DFT results

| crystal | space group | system | theory | cubic forces at classical thermal displacements percent of harmonic | four phonon percent of heat carrying phonons scattering | tunnelling percent of conductivity |
|---|---|---|---|---|---|---|
| rhombohedral Cr2NiBaO8 | R-3 | temp. 600 K | r2SCAN+U | 20 | 17 | 26 |
| MnGaMoO6 | P42nm | at 300 K | r2SCAN+U | 13 | 3 | 3 |
| orthorhombic InCuLa2S5 | Cmc21 | temp. 300 K | DFT (r2SCAN) | 19 | 8 | 13 |
| orthorhombic AlPS4 | I222 | temp. 300 K | r2SCAN+rVV10 | 15 | 26 | 2 |
| hexagonal CoCaOS | P63mc | temp. 600 K | DFT (r2SCAN) | 29 | 16 | 4 |
| monoclinic VZrO4 | C2/m | temp. 600 K | r2SCAN+U | 21 | 21 | 23 |
| tetragonal LaOI | P4/nmm | temp. 300 K | r2SCAN+rVV10 | 15 | 10 | 1 |
| rhombohedral PdNiO3 | R-3 | temp. 600 K | r2SCAN+U | 18 | 7 | 3 |
| hexagonal LuCsS2 | P63/mmc | temp. 600 K | r2SCAN+rVV10 | 26 | 17 | 5 |
| tetragonal MgBaAsF | P4/nmm | temp. 300 K | DFT (r2SCAN) | 19 | 7 | 2 |
| MgZn3O4 | Cm | at 300 K | DFT (r2SCAN) | 21 | 8 | 1 |
| rhombohedral KAlC2O6 | R-3 | temp. 600 K | DFT (r2SCAN) | 17 | 21 | 16 |
| orthorhombic TiLi4O4 | Cmcm | temp. 600 K | DFT (r2SCAN) | 27 | 13 | 21 |
| RbV(SO4)2 | R-3 | at 600 K | r2SCAN+U | 19 | 29 | 34 |
| tetragonal ordered GaSb0.5P0.5 | P-4m2 | temp. 600 K | r2SCAN+rVV10 | 24 | 22 | 1 |
| monoclinic MnCa2SbO6 | P21/m | temp. 300 K | r2SCAN+U | 15 | 13 | 12 |
| Cu3PSe4 | Pmn21 | at 300 K | DFT (r2SCAN) | 24 | 11 | 4 |
| trigonal Bi2Sr2Se5 | P-3m1 | temp. 300 K | r2SCAN+rVV10 | 20 | 8 | 11 |
| LiSrAs | Pnma | at 300 K | DFT (r2SCAN) | 17 | 13 | 6 |
| orthorhombic ZrMgN2 | Pnma | temp. 300 K | DFT (r2SCAN) | 13 | 3 | 2 |
| monoclinic Rh2MnTe2Se2 | C2/m | temp. 600 K | DFT (r2SCAN) | 27 | 11 | 11 |
| tetragonal Mn2CdO4 | I41/amd | temp. 300 K | r2SCAN+U | 17 | 6 | 6 |
| monoclinic MnBi2S4 | C2/m | temp. 300 K | DFT (r2SCAN) | 20 | 11 | 21 |
| tetragonal Sn2ZnBeAs4 | I-4 | temp. 300 K | DFT (r2SCAN) | 17 | 10 | 0.00 |